{"formula": "Ni3Sc4O6F6", "sg": "I-43m", "xc": "DFT-r2SCAN", "largest spin moment on one atom [μB]": 1.720}
{"formula": "ZrSe2", "case": "atomically thin sheet", "xc": "DFT (LDA)", "computed band gap [eV]": 0.28}
{"formula": "Ca2AuGaO4", "sg": "P4/mmm", "xc": "DFT (LDA)", "remark": "doubtful: it includes the strain energy of another functional's geometry", "formation energy [eV per atom]": -1.93}
{"formula": "B2 AlNi", "sg": "Pm-3m", "case": "external pressure of 4.5 GPa", "xc": "BLYP", "density of states within about 0.2 eV of the Fermi level [states/eV per atom]": 0.416, "mean Fermi velocity [10⁵ m/s]": 7.111}
{"formula": "Pd3Co7", "sg": "P3m1", "xc": "PET-OMat-S (machine-learned potential)", "bulk modulus [GPa]": 179}
{"formula": "zinc-blende SiGe", "sg": "F-43m", "xc": "SevenNet-l3i5 (machine-learned potential)", "volume [Å³ per atom]": 21.9}
{"formula": "Ga2InLuO6", "sg": "Cm", "xc": "MACE-MPA-0 (machine-learned potential)", "formation energy [eV per atom]": -2.30}
{"formula": "SrBaO2", "sg": "R-3m", "case": "(11-20) plane strained biaxially by -3.6%", "xc": "AM05", "energy relative to the unstrained cell [meV/atom]": 25.88, "mean in-plane stress, positive in tension [GPa]": -6.289}